Simulation summary

Ge(110)-H surface, reaction GaCl3(g) + H* → GaCl2* + HCl(g) (exchange with a surface group; the two bonds swap partners) at a surface Ge atom, in-plane supercell area 1.36 nm² | r2SCAN+rVV10 | transition-state interatomic distance of the Ga–Ge bond made in the reaction: 2.58 Å | transition-state interatomic distance of the Cl–H bond made in the reaction: 1.60 Å | TS bond length of the Ge–H bond that is cleaved: 1.99 Å | TS bond length of the Ga–Cl bond that is cleaved: 2.39 Å | lower bound on ν_imag at the transition state: 845 1/cm